formula; space group; system; functional; remark; result
scheelite-type KTcO4; I41/a; (001) surface, 6.3 Å film; DFT (PBEsol); -; theoretical minimum direct band gap 3.489 eV
B8 aluminium phosphide; -; (10-10) slab, 12.4 Å thick film; r2SCAN+rVV10; -; electronic density of states near the Fermi level (within about 0.2 eV) 0.138 states/eV per atom
KLi2As; R-3m, #166; -; PET-OMat-S (machine-learned potential); -; bulk modulus B0 20 GPa
Hf4TaNb3N8; Pm, #6; W_Hf (site 3 of 4), 1/8 substitution; HSE06 hybrid DFT; -; substitution energy 3.23 eV
Ti2TaRh3; P4/mmm, #123; -; HSE06 hybrid DFT; -; electronic density of states near the Fermi level (within about 0.2 eV) 0.600 states/eV per atom
CsICl6; R-3m, #166; (11-20) slab, 5.0 Å thick film; mBEEF; -; ionization potential (IP) 7.78 eV
KLuO2; R-3m; neutral Lu-on-K antisite, 28-atom cell; HSE06 hybrid DFT; -; "theoretical largest energy gap near the Fermi level 3.772 eV; theoretical electronic gap between occupied and empty levels 0.248 eV; M_tot per cell 1.998 Bohr magnetons; largest single-site spin moment (m_max) 0.738 Bohr magnetons"
Ga2Al3As5; Cm, #8; (010) slab, 6.0 Å thick film; HSE03; -; CBM depth below vacuum 4.83 eV
Ba5Nb4O15; P-3m1; -; DFT (PBEsol); -; formation energy from the elements -3.07 eV per atom
RuIr; I41/amd, #141; Ni_Ir, 1/16 substitution; BEEF-vdW; -; electronic density of states near the Fermi level (within about 0.4 eV) 1.078 states/eV per atom
CsKAgSb; Ama2, #40; (110) slab, 12.8 Å thick film; DFT (PBEsol); -; CBM depth below vacuum 2.71 eV
diiron carbide; -; film, in (010) orientation,, ca. 10 Å thick, outermost iron exchanged for manganese; r2SCAN meta-GGA; doubtful; work function φ 4.22 eV
Ba2Cu6P3; P-62m, #189; (10-10) slab, 20.0 Å thick film; r2SCAN+SOC; doubtful: it includes the strain energy of another functional's geometry; surface energy σ 0.64 J/m²
Sr4TaTi3O12; Im-3m; neutral Ti vacancy, 40-atom cell; r2SCAN meta-GGA; -; "average outward movement of the atoms coordinating the defect site 0.102 Å; largest host-atom relaxation distance 0.168 Å"
Co2NiAl3; P3m1; -; DFT (PBEsol); -; "electronic density of states near the Fermi level (within about 0.4 eV) 0.699 states/eV per atom; spin polarisation in the vicinity of the Fermi level -35.15 %; largest single-site spin moment (m_max) 1.296 Bohr magnetons"
LaInO3; P21/m; neutral La vacancy, 30-atom cell; HISS; doubtful; theoretical largest energy gap near the Fermi level 2.205 eV
PtBiSe; P213, #198; W_Bi, 1/8 substitution; rev-vdW-DF2; -; electronic density of states near the Fermi level (within about 0.4 eV) 0.446 states/eV per atom
SbAsTe3; C2/m; sheet, 2 layers; r2SCAN+D4; -; ionization potential (IP) 4.73 eV
KRhSe2; R-3m, #166; (11-20) slab, 3.9 Å thick film; PET-MAD-S 1.6 (machine-learned potential); -; surface energy σ 0.53 J/m²
Hf2AgS4; Fd-3m, #227; -; DFT (PBEsol); -; bulk modulus B0 92 GPa
Ti6CoSe2; P31m, #157; neutral Co_Ti (12-fold site), 27-atom supercell; DFT (PBEsol); -; electronic density of states near the Fermi level (within about 0.4 eV) 0.823 states/eV per atom
Mg2RuH4; Cmcm; Mn substituting for Ru, 1 in 8; HSE06 hybrid DFT; -; substitution energy 2.89 eV
AuO; P21/c, #14; S_O, 1/16 substitution; DFT (PBEsol); -; "theoretical largest energy gap near the Fermi level 0.202 eV; theoretical electronic gap between occupied and empty levels 0.202 eV"
akimotoite (MgSiO3); R-3; Pt substituting for Mg, 1 in 8; DFT (PBEsol); -; "M_tot per cell 2 Bohr magnetons; largest single-site spin moment (m_max) 1.194 Bohr magnetons"